Simulation summary

r²SCAN gives RuIr(10-10) surface in P-3m1, trigonal (4.7 Å film) an average DOS within approximately ±0.2 eV of the Fermi level of 1.019 states/eV per atom. HSE06 gives Ta4MoCr in P4/mmm, tetragonal an average DOS within approximately ±0.2 eV of the Fermi level of 0.862 states/eV per atom. vdW-DF3-opt1 gives Au3Ag2CuIn2 in Cm, monoclinic an average DOS within approximately ±0.2 eV of the Fermi level of 0.283 states/eV per atom. HSE06 gives Y3PBi2 in P-3m1, trigonal an average DOS within approximately ±0.2 eV of the Fermi level of 0.156 states/eV per atom.